First-principles data

Crystal	Symmetry	Functional	Oxygen evolution overpotential η [V]	Gibbs free energy change for converting adsorbed OH to adsorbed O [eV]	ΔG_OH* [eV]	Absolute deviation of ΔG_O − ΔG_OH from 1.6 eV [eV]
Li4Mn3Ti2O10	P-1	r²SCAN+U	0.53	1.53	0.63	0.07